[RPBE//rev-vdW-DF2] cyclo-BBB adsorbed on Ir(211) (remark: the same calculation in rev-vdW-DF2 missed its lab check; some starts fell apart, so it may be short-lived): E_f (vs. BH3(g), H2(g)) = -3.07 eV
[RPBE//rev-vdW-DF2] H adatom on Rh(111) already carrying 23.5 B atoms/nm², A = 1.57 nm² (remark: the same calculation in rev-vdW-DF2 missed its lab check on clean surfaces; the layer has a lower arrangement that the search missed; the search may have missed a lower arrangement of the layer): formation energy referenced to gas-phase H2 = -0.72 eV
[HSE06 (relaxed in HSE06)] interstitial F in amorphous In-Ga-Zn oxide (In:Ga:Zn = 3:1:1), at a site where it rests at charge -1 as a fluoride ion, with F bonded to In at 2.20 Å, In at 2.26 Å, Fermi level at the conduction band minimum, against ½F2 (remark: a learned potential made the glass; not checked against measurements; one site in one model): energy required to form the defect in charge state -1 = -3.40 eV
[r2SCAN+rVV10//rev-vdW-DF2] adsorbed CH3C(CH)CH2 on Al-terminated Al3Ta(110) (remark: the same calculation in rev-vdW-DF2 missed its lab check): E_f (vs. CH4(g), H2(g)) = 4.30 eV
[optB88-vdW//rev-vdW-DF2] CoO(tmeda) adsorbed on Co(0001), tmeda: tetramethylethylenediamine (remark: the same calculation in rev-vdW-DF2 missed its lab check): formation energy E_f with respect to solid cobalt and gaseous CH4, NH3, H2O and H2 = 3.96 eV
[RPBE//rev-vdW-DF2] CH3CC adsorbed on the Al/Ni termination of NiAl(110) (remark: the same calculation in rev-vdW-DF2 missed its lab check): E_f (vs. CH4(g), H2(g)) = 4.51 eV
[r2SCAN+rVV10//rev-vdW-DF2] Ru(cyclo[CH2CHCHCHCHCH])(PhEt) adsorbed on Ru(10-15), PhEt: ethylbenzene (remark: the same calculation in rev-vdW-DF2 missed its lab check; some starts fell apart, so it may be short-lived): ΔE_f (vs. Ru(s), CH4(g), H2(g)) = 10.69 eV
[DFT (r2SCAN)] self-trapped holes (a peroxide at charge +2) in amorphous In-Zn oxide (In:Zn = 1:1), on atoms within a few Å of an O site at the top of the valence band, originally bonded to Zn at 1.95 Å, Zn at 1.97 Å, Zn at 2.00 Å, In at 2.23 Å, Fermi level at the conduction band minimum, against the perfect film (remark: a learned potential made the glass; not checked against measurements, and a related check on crystals missed; one site in one model; the holes would rather be in the valence band): energy required to form the defect in charge state +2 = 2.46 eV
[RPBE//rev-vdW-DF2] Al(CH3CH(CH2)CH3)2 adspecies on the (110) surface of Al/Ir-terminated IrAl (remark: the same calculation in rev-vdW-DF2 missed its lab check): ΔE_f (vs. Al(s), CH4(g), H2(g)) = 5.64 eV
[rev-vdW-DF2] BHOCH(CH2N(CH3)2)(CH3) adsorbate on the Cu(111) slab (remark: this method missed its lab check): ΔE_f (references: BH3(g), H2O(g), CH4(g), NH3(g), H2(g)) = 2.24 eV
[rev-vdW-DF2] SiN(CH3)2 on a C54 TiSi2(131) surface terminated by both Si and Ti atoms (indexed with a < b < c) (remark: this method missed its lab check): formation energy with CH4(g), NH3(g), SiH4(g) and H2(g) as reference species = -0.23 eV
[rev-vdW-DF2] Co(iPr-amd) adsorbed on Si-terminated CoSi2(111), iPr-amd: N,N'-diisopropylacetamidinate (remark: this method missed its lab check): formation energy w.r.t. Co(s) + CH4(g) + NH3(g) + H2(g) = 4.68 eV
[optB88-vdW//rev-vdW-DF2] RhCl(CO) adsorbed on Al/Rh-terminated RhAl(110) (remark: the same calculation in rev-vdW-DF2 missed its lab check): formation energy E_f with respect to solid rhodium and gaseous CH4, H2O, HCl and H2 = -0.02 eV
[HISS] single N-for-O substitution in an amorphous oxide with cation composition In:Ga:Zn = 4:1:1, averaged across sites, E_F at the CBM, relative to half the N2 and half the O2 energies (remark: a learned potential made the glass; not checked against measurements, and a related check on crystals missed; a single hole may be bound too weakly): energy required to form the defect in charge state 0 = 4.87 eV
[optB88-vdW//rev-vdW-DF2] CHCCHCHCC/Mo(110) adsorption system (remark: the same calculation in rev-vdW-DF2 missed its lab check): E_f (vs. CH4(g), H2(g)) = 4.29 eV
[PBEsol on r2SCAN geometries] dititanium nitride (Ti2N) in P42/mnm, no. 136, neutral Ti vacancy defect (remark: not checked against measurements): formation energy referenced to bulk Ti = 4.10 eV
[DD-PBE0] O_i in amorphous InGaZnO4 with a low mass density of 5.53 g/cm³, at a site where it rests at charge 0 as a peroxide ion, with O bonded to Zn at 2.00 Å, Ga at 2.05 Å, In at 2.38 Å, and O bonded to Zn at 1.97 Å, Zn at 2.11 Å, Fermi level at the conduction band minimum, against ½O2 (remark: a learned potential made the glass; not checked against measurements, and a related check on crystals missed; one site in one model; includes a lasting rearrangement of the glass): energy required to form the defect in charge state -2 = -2.10 eV
[RPBE//rev-vdW-DF2] SiN adsorbed on the Al/Co termination of CoAl(110) (remark: the same calculation in rev-vdW-DF2 missed its lab check): E_form (ref. NH3(g), SiH4(g), H2(g)) = 0.21 eV
[RPBE//rev-vdW-DF2] SiCH3 adsorbed on Si-terminated NiSi2(111) (remark: the same calculation in rev-vdW-DF2 missed its lab check): E_form (ref. CH4(g), SiH4(g), H2(g)) = 0.49 eV
[RPBE//rev-vdW-DF2] Ni(PF3) adsorbed on Ni-terminated δ-Ni2Si(100) (axes b < a < c) (remark: the same calculation in rev-vdW-DF2 missed its lab check): formation energy w.r.t. Ni(s) + HF(g) + PH3(g) + H2(g) = -2.25 eV
[rev-vdW-DF2] SiHCl/W(110) adsorption system (remark: this method missed its lab check; some starts fell apart, so it may be short-lived): E_form (ref. SiH4(g), HCl(g), H2(g)) = -2.82 eV
[hybrid DFT (HSE06)] an interstitial N2 molecule in amorphous In-Zn oxide (In:Zn = 5:1), at a site beside a void where it rests at charge 0 as an N2 molecule, with N bonded to no metal, and N bonded to no metal, Fermi level at the conduction band minimum, against N2 gas (remark: a learned potential made the glass; not checked against measurements; without dispersion; one site in one model): energy required to form the defect in charge state 0 = 1.61 eV
[HISS] V_O near the a-Al2O3/a-InGa3Zn2O8 interface, d = 6.3 Å from interface 1 into a-InGa3Zn2O8, first shell 1 Ga / 2 In / 1 Zn, E_F = E_V (a-InGa3Zn2O8), μ ref. O2 molecule (remark: one site in one model; not checked against measurements): formation energy of the 0 charge state = 3.82 eV
[HISS] interstitial F in amorphous In-Ga-Zn oxide (In:Ga:Zn = 1:3:2), at a site where it rests at charge -1 as a fluoride ion, with F bonded to Ga at 1.91 Å, Zn at 2.16 Å, Fermi level at the conduction band minimum, against ½F2 (remark: a learned potential made the glass; not checked against measurements; one site in one model): energy required to form the defect in charge state -1 = -4.07 eV
[HSE06 (relaxed in HSE06)] fluorine interstitial in a-In2O3, fluoride site at q = -1, F–In bond lengths 2.15 and 2.19 Å, Fermi level at the CBM, referenced to ½F2 (remark: a learned potential made the glass; not checked against measurements; one site in one model): energy required to form the defect in charge state -1 = -2.55 eV
[DFT (r2SCAN)] self-trapped holes (a peroxide at charge +2) in amorphous Ga-Zn oxide (Ga:Zn = 5:1), on atoms within a few Å of an O site at the top of the valence band, originally bonded to Ga at 1.90 Å, Ga at 1.90 Å, Zn at 2.07 Å, Ga at 2.29 Å, Fermi level at the conduction band minimum, against the perfect film (remark: a learned potential made the glass; not checked against measurements, and a related check on crystals missed; one site in one model): energy required to form the defect in charge state +2 = 4.48 eV
[RPBE on r2SCAN geometries] NbN in P-6m2, neutral Nb vacancy (remark: not checked against measurements): formation energy referenced to bulk Nb = 3.07 eV
[r2SCAN+rVV10//rev-vdW-DF2] SiBr2CH3 on tetragonal MoSi2(112) with Si termination (remark: the same calculation in rev-vdW-DF2 missed its lab check; some starts fell apart, so it may be short-lived): formation energy with CH4(g), SiH4(g), HBr(g) and H2(g) as reference species = -2.75 eV
[DFT (r2SCAN)] interstitial O near the interface of HfO2/SiO2 on Si(001), 0.8 Å into the Si from interface 1, the upper (001) face of Si against SiO2, bonded to 2 Si at charge 0, Fermi level at the VBM of Si, against O2 molecules (remark: one site in one model; not converged with the cell's size; not checked against measurements): formation energy of the 0 charge state = -4.25 eV
[DFT (r2SCAN)] oxygen interstitial (O_i) in amorphous In-Ga oxide with In:Ga = 1:1, at a site where it rests at charge 0 as a peroxide ion, with O bonded to Ga at 1.89 Å, In at 2.21 Å, and O bonded to In at 2.15 Å, Ga at 2.27 Å, In at 2.37 Å, Fermi level at the conduction band minimum, against ½O2 (remark: a learned potential made the glass; not checked against measurements, and a related check on crystals missed; one site in one model): energy required to form the defect in charge state 0 = 1.23 eV, energy required to form the defect in charge state -2 = -0.30 eV
[r2SCAN+rVV10//rev-vdW-DF2] SiH3SiH2 adsorbed on Si-terminated IrSi(011) (axes b < a < c) (remark: the same calculation in rev-vdW-DF2 missed its lab check; an adsorbate has partly split): E_f (vs. SiH4(g), H2(g)) = -2.38 eV
[DFT (r2SCAN)] single N-for-O substitution in an amorphous oxide with cation composition In:Ga:Zn = 1:4:1, ½N2 and ½O2 reservoirs, electron chemical potential at the CBM, O site with Ga/Zn/In bonds of 1.91/1.92/2.44 Å in the defect-free cell (remark: a learned potential made the glass; not checked against measurements, and a related check on crystals missed; a single hole may be bound too weakly; one site in one model): energy required to form the defect in charge state 0 = 4.30 eV